Calculated properties

With r2SCAN meta-GGA, we obtain for VNb<sub>5</sub>N<sub>3</sub> (Cm, No. 8) a mean distance between the vanadium site and the 3 closest atoms of 2.057 Å.